Simulation summary

According to r²SCAN, Mg5In2 [Cmcm] has a spectral reflectance R(λ) at 450 nm of 84 %, a spectral reflectance R(λ) at 550 nm of 83 %, a spectral reflectance R(λ) at 633 nm of 82 % and a spectral reflectance R(λ) at 650 nm of 82 %.
According to r²SCAN, Nb5Sb4 [I4/m] has a spectral reflectance R(λ) at 450 nm of 46 %, a spectral reflectance R(λ) at 550 nm of 48 %, a spectral reflectance R(λ) at 633 nm of 50 % and a spectral reflectance R(λ) at 650 nm of 50 %.
At the r²SCAN level, CrMnRhZn [F-43m] shows a spectral reflectance R(λ) at 450 nm of 41 %, a spectral reflectance R(λ) at 550 nm of 51 %, a spectral reflectance R(λ) at 633 nm of 53 % and a spectral reflectance R(λ) at 650 nm of 54 %.
According to r2SCAN+U, double perovskite Ba2MnO6Re has a spectral reflectance R(λ) at 450 nm of 19 %, a spectral reflectance R(λ) at 550 nm of 15 %, a spectral reflectance R(λ) at 633 nm of 13 % and a spectral reflectance R(λ) at 650 nm of 13 %.
At the r²SCAN level, ZrTc2 [P63/mmc] shows a spectral reflectance R(λ) at 450 nm of 61 %, a spectral reflectance R(λ) at 550 nm of 62 %, a spectral reflectance R(λ) at 633 nm of 67 % and a spectral reflectance R(λ) at 650 nm of 68 %.
At the r²SCAN level, BaZn13 [Fm-3c] shows a spectral reflectance R(λ) at 450 nm of 70 %, a spectral reflectance R(λ) at 550 nm of 67 %, a spectral reflectance R(λ) at 633 nm of 67 % and a spectral reflectance R(λ) at 650 nm of 68 %.
According to r²SCAN, Rh3Pt4 [Immm] has a spectral reflectance R(λ) at 450 nm of 74 %, a spectral reflectance R(λ) at 550 nm of 77 %, a spectral reflectance R(λ) at 633 nm of 79 % and a spectral reflectance R(λ) at 650 nm of 79 %.
According to r²SCAN, NbP [P-6m2] has a spectral reflectance R(λ) at 450 nm of 45 %, a spectral reflectance R(λ) at 550 nm of 49 %, a spectral reflectance R(λ) at 633 nm of 51 % and a spectral reflectance R(λ) at 650 nm of 52 %.
According to r²SCAN, AlBaIn2Mg [I-4m2] has a spectral reflectance R(λ) at 450 nm of 59 %, a spectral reflectance R(λ) at 550 nm of 55 %, a spectral reflectance R(λ) at 633 nm of 59 % and a spectral reflectance R(λ) at 650 nm of 58 %.
At the r²SCAN level, Ge4Pd4Sr3 [I-43m] shows a spectral reflectance R(λ) at 450 nm of 42 %, a spectral reflectance R(λ) at 550 nm of 54 %, a spectral reflectance R(λ) at 633 nm of 52 % and a spectral reflectance R(λ) at 650 nm of 51 %.
At the r²SCAN level, CaZnGe2 [P21/m] shows a spectral reflectance R(λ) at 450 nm of 48 %, a spectral reflectance R(λ) at 550 nm of 46 %, a spectral reflectance R(λ) at 633 nm of 48 % and a spectral reflectance R(λ) at 650 nm of 48 %.
At the r²SCAN level, La2Ru12P7 [P-6] shows a spectral reflectance R(λ) at 450 nm of 51 %, a spectral reflectance R(λ) at 550 nm of 52 %, a spectral reflectance R(λ) at 633 nm of 53 % and a spectral reflectance R(λ) at 650 nm of 53 %.
At the r²SCAN level, InMg2Sc [Amm2] shows a spectral reflectance R(λ) at 450 nm of 51 %, a spectral reflectance R(λ) at 550 nm of 57 %, a spectral reflectance R(λ) at 633 nm of 61 % and a spectral reflectance R(λ) at 650 nm of 62 %.
At the r²SCAN level, LaMnRuSi2 [I-4m2] shows a spectral reflectance R(λ) at 450 nm of 46 %, a spectral reflectance R(λ) at 550 nm of 49 %, a spectral reflectance R(λ) at 633 nm of 52 % and a spectral reflectance R(λ) at 650 nm of 53 %.
At the r²SCAN level, Zr3NiRhAuZn3 [P-6] shows a spectral reflectance R(λ) at 450 nm of 55 %, a spectral reflectance R(λ) at 550 nm of 60 %, a spectral reflectance R(λ) at 633 nm of 57 % and a spectral reflectance R(λ) at 650 nm of 57 %.
According to r²SCAN, SrPd3P [P4/nmm] has a spectral reflectance R(λ) at 450 nm of 45 %, a spectral reflectance R(λ) at 550 nm of 50 %, a spectral reflectance R(λ) at 633 nm of 49 % and a spectral reflectance R(λ) at 650 nm of 49 %.